First-principles data

With HSE06 on r2SCAN geometries, we obtain for an H atom (neighbours Ga at 1.65 Å (which has 4 O), In at 1.96 Å (5 O); nearest O at 2.48 and 2.50 Å) at interstitial H (charge -1; as H on metal; nearest metals Ga at 1.6 Å, In at 2.0 Å, Ga at 2.9 Å, Ga at 3.1 Å and Ga at 3.1 Å) in amorphous InGaZnO4 of low density (5.24 g/cm³) (remark: such values missed their lab check, which had only other elements; a learned potential made the glass; usually not the lowest form at this charge) a ²H quadrupolar coupling constant (C_Q) of 0.082 MHz and an electric field gradient asymmetry parameter of 0.12.